- Ir2CoPt (space group P4mm), spins up-up-down-down: HSE net spin moment 0.00 μB/atom
- Ti3WRu3Co (space group P4mm, no. 99): HSE net spin moment 0.24 μB/atom
- Na2MnS2 (space group Ibam, no. 72): optB88-vdW (remark: not the ground state) net spin moment 1.00 μB/atom
- RbCrSe2O8 (space group P-3, no. 147): GGA-PBEsol net spin moment 0.25 μB/atom
- MnCoSi (space group P-62m, no. 189): HSE net spin moment 1.39 μB/atom
- MgNi2O4 (space group Fd-3m, no. 227): GGA-PBEsol net spin moment 0.29 μB/atom
- Ag4Au5Mn (space group P2/m, no. 10): optB88-vdW (remark: not the ground state) net spin moment 0.42 μB/atom
- Mn5Co (space group Cmmm, no. 65): GGA-PBEsol (remark: doubtful: a reported test of magnetic order or of stability may not show what is said of it) net spin moment 0.00 μB/atom